First-principles data

1. MnGeO4 (I41md): r2SCAN+U B0 250 GPa
2. (11-20) SrRh12B6 surface (R-3m): DFT-r2SCAN surface energy σ 2.09 J/m^2
3. Mg2NiTa2O8 (C2/c): Boltzmann equation in r2SCAN+U (remark: without scattering by spins) lattice thermal conductivity anisotropy κ_max/κ_min at 300 K (r2SCAN+U, BTE) 1.45, lattice thermal conductivity along the least conductive direction at 300 K (BTE, r2SCAN+U) 4.82 W/m-K, isotropically averaged lattice contribution to the thermal conductivity at 300 K (DFT+U, r2SCAN functional) 5.67 W/m-K
4. GaTiF6 (P-1): r2SCAN+U (remark: without LO-TO splitting) ω_max(Γ) 648 1/cm
5. Au2HgIn2Sn (R3m): DFT-r2SCAN coherence length ξ of the defect-free superconductor calculated with the r2SCAN functional 971 nm, λL (clean limit, r2SCAN) 38 nm, λep⟨(ħω)²⟩ with the r²SCAN functional 47 meV², r2SCAN logarithmically averaged phonon energy ħω_log 6.3 meV
6. Ti3Re2Pd (P4/mmm): r2SCAN, with independent particles extinction coefficient κ of the film at a wavelength of 248 nm 3.48, optical constant n of the film at a wavelength of 248 nm 2.06
7. ordered Sc0.5Ga0.5N (Pmc21): the Wannier-Mott model (on r2SCAN's masses and permittivity) (remark: by the Wannier-Mott model) computed binding energy of the exciton associated with the optical gap 0.11 eV
8. YBO3 (yttrium borate) (Cmcm), (110) surface plane: DFT-r2SCAN surface energy σ 0.80 J/m^2
9. ordered Mg0.25Cd0.25Zn0.5Te (I-42m): r2SCAN+rVV10 cell volume per atom 30.9 Å³ per atom
10. B4C (boron carbide) (Cm): DFT-HSE06 computed direct gap Eg^dir 4.14 eV [experimental value: B4C (R-3m): band gap = 2.09 eV (optical measurements)]
11. Ba3Mo2O7 (I4/mmm): HSEsol ΔHf -2.58 eV atom⁻¹
12. Ba2CuGeSi2 (Imm2): r2SCAN+rVV10 total magnetic moment per atom 0.00 μB/atom
13. In2BP3O12 (P63/m), (10-12) surface: DFT-r2SCAN surface energy σ 0.95 J/m^2
14. In2Ti6Si2O(PO4)12 (R-3): DFT-r2SCAN phonon mean free path at 50% cumulative lattice thermal conductivity at 300 K (BTE, r2SCAN) 8.8 nm, Γ_4ph/Γ_total of heat-carrying phonons at 300 K (r2SCAN, BTE) 29.6 %
15. Mg2SeS (R3m): r2SCAN+rVV10 κL along the highest-κ direction at 300 K (r2SCAN, BTE) 21.49 W/m-K
16. PdBr (R-3m): optB86b-vdW total magnetic moment per atom 0.00 μB/atom